Calculated properties

AuAgCl6 [P312, trigonal]; hybrid DFT (HSE06); a 6.245 Å; c lattice constant 5.896 Å; crystal density 4.316 g/cc; avg. NN distance rNN 2.385 Å; smallest first-neighbour distance of chlorine 2.337 Å; longest Cl–neighbour distance in the first coordination sphere 2.726 Å
ZrTaS2Te2 [P3m1, trigonal]; r2SCAN+D3(BJ); a 3.663 Å; c lattice constant 12.77 Å; crystal density 6.621 g/cc; avg. NN distance rNN 2.627 Å; smallest first-neighbour distance of sulfur 2.499 Å; longest S–neighbour distance in the first coordination sphere 2.532 Å
Mg4CdZnS6 [P2/m, monoclinic], at 4 GPa; hybrid DFT (HSE06); a 6.315 Å; b lattice parameter 3.641 Å; c lattice constant 8.905 Å; crystal density 3.791 g/cc; avg. NN distance rNN 2.555 Å; smallest first-neighbour distance of magnesium 2.536 Å
Mn3Fe4 [I4/mmm, tetragonal]; DFT-PBEsol; a 2.763 Å; c lattice constant 19.64 Å; crystal density 8.598 g/cc; avg. NN distance rNN 2.393 Å